We ran optB88-vdW//rev-vdW-DF2 on N adatom on Ru(0001) precovered with 9.8 CO per nm² (slab area 1.02 × 10⁻¹⁴ cm² per cell) (remark: the same calculation in rev-vdW-DF2 missed its lab check on clean surfaces) and found that its formation energy with NH3(g) and H2(g) as reference states is 0.17 eV and its ΔE_ads relative to the clean surface (positive = weaker adsorption) is 0.55 eV.
We ran rev-vdW-DF2 on the surface reaction CH3NC(CH3)NC_ads → CH2NC(CH3)NC_ads + H_ads on single-crystal Co(0001) (remark: not checked against measurements) and found that its reaction energy with each species adsorbed separately is 0.01 eV.
When wz-ZnO:Li,Ga with 16.7% Li and 16.7% Ga as percentages of all cation sites (fully relaxed Zn32Li8Ga8O48 supercell, one special quasi-random structure) is calculated with HSE06 (remark: not checked against measurements), the lattice constant a is 3.228 Å and the c is 5.156 Å.
We ran RPBE//rev-vdW-DF2 on CH2NH2_ads → CH2NH_ads + H_ads on aluminum-terminated Ni2Al3(10-11) and found that its activation barrier relative to the adsorbed reactant is 1.13 eV.